Calculated properties

When a Se substitutional on P (site 3 of 5) in In5GaP5Sb (space group Pmm2) (on 1 of 20 sublattice sites) is calculated with DFT-PBEsol, the substitution energy is 0.04 eV.

We ran hybrid DFT (HSE06) on a Ga substitutional on Al in Zr5AlPb2 (space group C2/c) (on 1 of 4 sublattice sites) and found that its substitution energy is -0.33 eV.

We ran DFT-PBEsol on an Ag substitutional on Cu in Li5CuO4 (space group C2/m) (on 1 of 7 sublattice sites) and found that its substitution energy is 1.01 eV.

When Sn substituting for In (site 1 of 5) in In5Ga3P8 (space group P1) (1 in 10) is calculated with hybrid DFT (HSE06) (remark: doubtful), the substitution energy is 1.63 eV.

When Zn substituting for Al in Ag7Al (space group P4/mmm) (1 in 4) is calculated with r2SCAN+rVV10, the substitution energy is 0.01 eV.

When a Co substitutional on Ni (11-fold site) in VNi (space group Pnma) (on 1 of 16 sublattice sites) is calculated with DFT (r2SCAN), the substitution energy is 0.11 eV.

When a Cd substitutional on Bi in Zr6BiSb (space group Pm-3) (on 1 of 4 sublattice sites) is calculated with r2SCAN-L (remark: doubtful: it includes the strain energy of another functional's geometry), the substitution energy is 0.58 eV.

When Mg substituting for Ag (next to 8 Ag and 4 Ga) in Ag6GaAl (space group P4/mmm) (1 in 24) is calculated with hybrid DFT (HSE06) (remark: doubtful), the substitution energy is -0.44 eV.